DFT results

HSE06 hybrid DFT predicts that the Li_Mg defect (12-fold site) in Mg8YAg4 (space group C2/m) (1 of 16 replaced) (remark: doubtful: it includes the strain energy of another functional's geometry) has a substitution energy of 0.06 eV.

DFT (PBEsol) predicts that the Ta_Ag defect (site 1 of 2) in Ag3PS4 (silver orthothiophosphate) (space group Pmn21) (1 of 12 replaced) has a substitution energy of 0.44 eV.

DFT-LDA gives As substituting for S (site 1 of 3) in Ge2SSe (space group P3m1) (1 in 12) (remark: doubtful: it includes the strain energy of another functional's geometry) a substitution energy of 0.87 eV.

MACE-MPA-0 (machine-learned potential) predicts that the N_P defect (next to 3 Al and 1 In) in ordered In0.25Al0.75P0.25As0.75 (space group P3m1) (1 of 6 replaced) has a substitution energy of 0.95 eV.